Crystal, System, Method, Remark, Result
fluorinated anatase TiO2(001) with 4.7 terminal F per nm², "etch step HF(g) → F (on 1 Ti) + H (on 1 O), with the surface's Ti-F formed (HF splitting its H-F bond, starting over Ti and O), 1.28 nm² surface cell", ωB97M-V//r2SCAN+rVV10, not checked against measurements, "intrinsic barrier from the adsorbed state 0.11 eV; saddle-point energy relative to the separated reactants -0.21 eV; activation barrier in the reverse direction 0.67 eV; maximum energy climb along the reaction path, from any state to a later one 0.11 eV"
bare GaAs(111)A-(2×2), "reaction H2O(g) → OH* + H* (dissociative adsorption; OH goes to the Ga atom and H to the As atom) at two bonded surface atoms (bare Ga and bare As), 1.66 nm² surface cell", ωB97M-V//r2SCAN+rVV10, r2SCAN+rVV10 missed its lab check on barriers, forward reaction barrier from the adsorbed state 1.45 eV; ΔE_TS with reactants at infinite separation as reference 0.94 eV; ΔE‡_rev 1.13 eV
amorphous Al3O3N, "reaction Al-O + H2 → Al-H + H-O of one molecule with one Al-O bond, at one 1.79 Å bond picked as typical, with the attacked Al bonded to 2 O and 2 N, and the leaving O to 3 Al at angles of 119° and 139° to the bond", rev-vdW-DF2 on r2SCAN+rVV10 geometries, "barely checked against measurements; a learned potential made the glass; other bonds change too; probably about 0.2 eV too low, to judge by coupled cluster on molecules; the search is unsure in glasses with a metal; includes the molecule's move from another atom, where it may react more easily; the attacked bond doesn't fully break", barrier height from the molecule's lowest-energy configuration adjacent to the bond 1.48 eV
bixbyite-structure In2O3(111) fluorinated to 3.4 F per nm², "ligand transfer F* + GaCl3 → Cl* + GaFCl2, which hands Cl to a top In atom (originally bonded to 3 O and 3 F), 1.78 nm² surface cell", ωB97M-V//r2SCAN+rVV10, r2SCAN+rVV10 missed its lab check on barriers; a higher saddle may lie on the way; the reagent may bind far more strongly at the surface's O, intrinsic barrier from the adsorbed state 1.28 eV
2 × 1 H-covered (001) surface of cubic 3C-SiC, "reaction NH2(g) + H* → NH3(g) (abstraction by a radical) at a surface Si atom, 1.52 nm² surface cell", HSE06-D3(BJ)//r2SCAN+rVV10, r2SCAN+rVV10 missed its lab check on barriers; a higher saddle may lie on the way; an electron probably moves on adsorption; its electronic state is in doubt; other bonds change too; the surface has already gained unpaired spins, forward reaction barrier from the adsorbed state 1.87 eV
β-Si3N4(0001) at surface densities of 6.0 F nm⁻² and 6.0 NH nm⁻², "etch step (*N)2(*NH)SiF + HF(g) + H2O(g) → (*N)(*NH)SiF2 + *NH + H2O(g) (HF breaking the Si-N back bond (to *N), with H2O as the proton's relay), 1.50 nm² surface cell", HSE06-D3(BJ)//r2SCAN+rVV10 with a CCSD(T) cluster correction, r2SCAN+rVV10 missed its lab check on barriers, ΔE‡ relative to the adsorbed reactants 1.48 eV; saddle-point energy relative to the separated-reactant asymptote 0.66 eV; transition-state energy relative to the adsorbed products 0.87 eV
pristine Pt(111) surface, "reaction WCl5 → WCl4* + Cl* (dissociative adsorption), 1.07 nm² surface cell", rev-vdW-DF2//r2SCAN+rVV10, r2SCAN+rVV10 missed its lab check on barriers; its electronic state is in doubt, "forward reaction barrier from the adsorbed state 0.09 eV; ΔE_TS with reactants at infinite separation as reference -2.24 eV; activation energy of the reverse step, largest rise from a minimum to a saddle 0.64 eV"
"hydroxylated Al2O3(0001) of the α phase, with 15.3 bridging OH groups per nm²", "reaction O-SiH2(NEt2)* + H2O → O-SiH2(OH)* + HNEt2 (co-reactant's ligand exchange; following O-H* + SiH2(NEt2)2 → O-SiH2(NEt2)* + HNEt2; the grafted Si is bonded to one O of the surface), 1.37 nm² supercell", rev-vdW-DF2//r2SCAN+rVV10, r2SCAN+rVV10 missed its lab check on barriers; a higher saddle may lie on the way, barrier height ΔE‡ referenced to the adsorbed reactant state 1.75 eV; saddle-point energy relative to the reactant asymptote 1.11 eV; transition-state energy relative to the adsorbed products 1.96 eV
slab of Si(110) whose top-layer atoms are each capped with one H, "etch step (*Si)(*SiH)2SiH + H2O(g) + NH3(g) → (*Si)(*SiH)2Si(OH) + H2(g) + NH3(g) (H2O replacing H, with NH3 as the proton's relay), 1.25 nm² surface cell", RPBE//r2SCAN+rVV10, r2SCAN+rVV10 missed its lab check on barriers, ΔE‡ relative to the adsorbed reactants 1.34 eV; saddle-point energy relative to the separated-reactant asymptote 1.21 eV; transition-state energy relative to the adsorbed products 1.59 eV
pristine Al(111) surface, "reaction Et* + H* → C2H6 (ligand's removal by adsorbed hydrogen; following C2H6 → Et* + H*), 1.10 nm² surface cell", RPBE//r2SCAN+rVV10, not checked against measurements, energy barrier 0.86 eV; barrier for the back reaction of the adsorbed products 2.02 eV
"bare Si(001)-(2×1) surface, biaxial strain −1.5%", "reaction Sn (second layer) + Si (top layer) → Sn (top layer) + Si (second layer) (direct exchange between the top two layers; the two bonded atoms swap places directly, with no adatom or vacancy to help), 2.29 nm² surface cell", rev-vdW-DF2//r2SCAN+rVV10, not checked against measurements; a bare dimer is flat rather than buckled in some state; a spin crossing wasn't calculated; a structure isn't fully relaxed; its electronic state is in doubt, "highest minimum-to-saddle barrier 0.88 eV; activation energy of the reverse step, largest rise from a minimum to a saddle 1.43 eV"
(100) surface of Si0.5Ge0.5 in the 2×1 reconstruction with one H at each end of every dimer, "etch step (*Ge)(*Si)Ge(OH)2 + H2O(g) → (*Ge)Ge(OH)3 + *SiH (H2O breaking the Ge-Si back bond; once the site has reacted with 1 H2O), Ge centre, initial d(Ge–O) = 1.79, 1.80 Å, d(Ge–Si) = 2.40 Å, d(Ge–Ge) = 2.44 Å, breaking the bond initially 2.40 Å long, 1.22 nm² cell", HSE06-D3(BJ)//r2SCAN+rVV10 with a CCSD(T) cluster correction, r2SCAN+rVV10 missed its lab check on barriers; one random arrangement of the alloy, "ΔE‡ relative to the adsorbed reactants 1.92 eV; saddle-point energy relative to the separated-reactant asymptote 1.48 eV; backward activation energy E_a,b 1.44 eV"
β2(2×4) reconstruction of otherwise bare InAs(001), "reaction H* + H* → H2(g) (recombinative desorption) at a threefold atom at the trench's edge and the dimer atom that it bears (In-H and As-H), 2.96 nm² surface cell", r2SCAN+rVV10, this method missed its lab check on barriers, energy barrier 1.47 eV; barrier for the back reaction of the adsorbed products 1.49 eV
slab of Ge(111) whose top-layer atoms are each capped with one H, "etch step (*Ge)SiH(OH)2 + HF(g) → *GeH + SiHF(OH)2(g) (HF breaking the last Si-Ge back bond), 1.25 nm² surface cell", rev-vdW-DF2//r2SCAN+rVV10, r2SCAN+rVV10 missed its lab check on barriers, ΔE‡ relative to the adsorbed reactants 1.35 eV; saddle-point energy relative to the separated-reactant asymptote 0.90 eV; transition-state energy relative to the adsorbed products 2.15 eV
α-cristobalite SiO2(101) surface with 4.9 Si-CH3 groups per nm², "etch step (*O)3Si(CH3) + HF(g) + HF(g) → (*O)3SiF + CH4(g) + HF(g) (HF replacing CH3, with a second HF as the proton's relay), 1.63 nm² surface cell", r2SCAN+rVV10, this method missed its lab check on barriers, ΔE‡ relative to the adsorbed reactants 2.18 eV; saddle-point energy relative to the separated-reactant asymptote 1.21 eV; transition-state energy relative to the adsorbed products 3.30 eV
bare InP(110), "reaction MeOH → OMe* + H* (dissociative adsorption), 1.47 nm² cell", ωB97M-V//r2SCAN+rVV10, r2SCAN+rVV10 missed its lab check on barriers, forward reaction barrier from the adsorbed state 1.67 eV; ΔE_TS with reactants at infinite separation as reference 0.65 eV; ΔE‡_rev 1.12 eV